DFT results

According to r²SCAN, a BaSrBiTaO6(011) slab (Pc, #7) has a γ_surf of 0.68 J/m2.
According to r²SCAN, a molybdenum iron boride(301) slab (P4/mbm, #127) has a γ_surf of 3.25 J/m2.
According to r2SCAN+rVV10, a BaCdS2(101) slab (Pnma, #62) has a γ_surf of 0.62 J/m2.
At the r²SCAN level, a Sr3GaO(101) slab (Imma, #74) shows a γ_surf of 0.61 J/m2.
At the r²SCAN level, a Hf6C5O(10-1) slab (C2/m, #12) shows a γ_surf of 1.81 J/m2.
At the r2SCAN+rVV10 level, a Ba2PI(10-14) slab (R-3m, #166) shows a γ_surf of 0.41 J/m2.
At the r²SCAN level, a Pt8Ge(301) slab (I4/mmm, #139) shows a γ_surf of 1.50 J/m2.
According to r2SCAN+rVV10, a BiInTeO6(0001) slab (P312, #149) (a different cut) (remark: may be polar) has a γ_surf of 1.99 J/m2.
At the r²SCAN level, the (110) surface of PbMg7PdSn15O40 (Pm) (remark: may be polar) shows a γ_surf of 1.18 J/m2.
According to r2SCAN+rVV10, a half-Heusler HfCoSb(110) slab (F-43m, #216) (without spin polarization) has a γ_surf of 2.20 J/m2.
At the r2SCAN+rVV10 level, an Ac2MgHfSe6(11-1) slab (P21/c, #14) shows a γ_surf of 0.81 J/m2.
At the r²SCAN level, a CaCoSi2(120) slab (Pbcm, #57) (without spin polarization) shows a γ_surf of 1.32 J/m2.
At the r²SCAN level, a RhOs3Te8(02-21) slab (R-3, #148) shows a γ_surf of 1.08 J/m2.
At the r²SCAN level, a Ru7IrB16(110) slab (Pmm2, #25) shows a γ_surf of 2.32 J/m2.
At the r²SCAN level, a FeCoSi2(021) slab (P21, #4) shows a γ_surf of 2.19 J/m2.
At the r²SCAN level, the (102) surface of Na4Zn3Se5 (Pnma) (remark: perhaps lowered by a distortion) shows a γ_surf of 0.39 J/m2.
At the r²SCAN level, a SrRhGe3(101) slab (Cmmm, #65) shows a γ_surf of 0.90 J/m2.
According to r²SCAN, the (031) surface of Cu3SeBr2 (Imm2) has a γ_surf of 0.18 J/m2.
According to PBEsol, a NaCo3O6(001) slab (C2/m, #12) has a γ_surf of 0.43 J/m2.
At the r²SCAN level, the (21-30) surface of YCo5 (P6/mmm) shows a γ_surf of 1.98 J/m2.
According to r2SCAN+D3, a Ti2PTeS(0001) slab (R3m, #160) has a γ_surf of 0.27 J/m2.
At the r2SCAN+rVV10 level, a PmCdF5(001) slab (P-1, #2) shows a γ_surf of 0.77 J/m2.
At the r2SCAN+rVV10 level, a TlInCl2(311) slab (P213, #198) shows a γ_surf of 0.27 J/m2.
According to r²SCAN, the (001) surface of CoNi (Pmma) has a γ_surf of 2.39 J/m2.
According to r²SCAN, a B2AsP(114) slab (P-4m2, #115) has a γ_surf of 1.77 J/m2.
At the r²SCAN level, a NaBa4Cu3S4F4(101) slab (P-42m, #111) shows a γ_surf of 0.50 J/m2.
At the r2SCAN+rVV10 level, an Y2C2Te(001) slab (I41/amd, #141) shows a γ_surf of 0.77 J/m2.
According to r²SCAN, the (111) surface of K3ScF6 (Ia-3) has a γ_surf of 0.29 J/m2.
At the r2SCAN+rVV10 level, the (001) surface of NaLiSn2N2 (Cm) (remark: may be polar) shows a γ_surf of 0.72 J/m2.
According to r²SCAN, a TiV47Ga15BC16(001) slab (P1, #1) has a γ_surf of 2.56 J/m2.
According to r²SCAN, the (110) surface of LiAl16Te8S16 (Cm) has a γ_surf of 0.43 J/m2.
According to r²SCAN, a Mg2Ni4Ir9Cu5(10-17) slab (R3m, #160) has a γ_surf of 2.10 J/m2.